Simulation summary

crystal & system & theory & remark & C_Q(¹¹⁵In) [MHz] \\
\hline
amorphous phase of InGaZnO$_{4}$ (3 K/ps quench) & In atom (bonded to 6 O at 2.01 to 2.29 Å), defect-free, quenched sample 8 & LAK on r2SCAN geometries & such values missed their lab check, which had only other elements; a learned potential made the glass & -303 \\